padmaite (PdBiSe), nickel-on-palladium substitution, 1 out of 8 / MACE-MPA-0 (machine-learned potential) / ΔE_sub 0.42 eV